{"formula": "t-phase (P42/nmc) HfO2 with La and Ce dopants on 12.5% and 6.25% of the cation sites and compensating vacancies on 3.12% of the O sublattice", "case": "σ = 0, single SQS configuration, Hf26La4Ce2O62", "xc": "r²SCAN+rVV10", "remark": "the tetragonal cell is distorted, and is tetragonal only on average", "crystal volume per cation-sublattice site [Å^3]": 34.79}
{"formula": "gaseous Ti(OMe)3", "case": "name: trimethoxotitanium", "xc": "B2GP-PLYP-D3(BJ)//ωB97X-D3(BJ)", "remark": "not checked against measurements; more diffuse functions might bind the anion more", "EA_adiab [eV]": -0.03, "VDE (anion) [eV]": 0.08}
{"formula": "Al3Ta", "sg": "I4/mmm", "case": "jump of one host Al atom into a neighboring Al vacancy, 2.71 Å jump with fractional vector -0.5, -0.5, 0, from the 4d Al site to an equivalent one, D022 structure", "xc": "LAK + a wind-force scattering model", "remark": "the same calculation in r2SCAN missed its lab check; may be far off, as the crystal has few carriers; its sign is often wrong in transition metals", "wind effective valence times resistivity, K, with the current parallel to the atomic jump (negative sign for a wind force along the electron flow) [μΩ cm]": -74}
{"formula": "an extra Cu atom in amorphous TaN", "case": "relaxed from the largest voids, mean over sites", "xc": "PBEsol on r²SCAN geometries", "remark": "not checked against measurements; a learned potential made the glass", "solution energy relative to bulk Cu [eV]": 0.78}